DFT results

brannerite-type MgV2O6 in C2/m by r2SCAN meta-GGA -> shear elastic modulus 39 GPa, Young's modulus of elasticity 96 GPa